Calculated properties

| Compound | Case | Method | Remark | Lower limit of the common logarithm of the Ru(0001)-to-HfO2 uptake-rate ratio at 150 °C | Upper limit of log10(R_Ru(0001)/R_HfO2) for uptake at 150 °C |
|---|---|---|---|---|---|
| bare Ru(0001) surface relative to amorphous HfO2 with 6.7 OH nm⁻² | initial uptake of tetrakis(dimethylamido)hafnium after the inhibitor 1,2,4-triazole (100 Pa; a full layer wherever it stays), under 10 Pa of precursor | transition-state theory on r2SCAN+rVV10 (no better than guessing on published processes) | this method missed its lab check on sticking probabilities; first steps on ideal surfaces, not a film's selectivity; one patch of a glass that a learned potential made; the limits are for a further step that takes 1 s or no time; this approach missed its lab check on selectivity; uptake on Ru(0001) may be too high | -2.0 | 0.2 |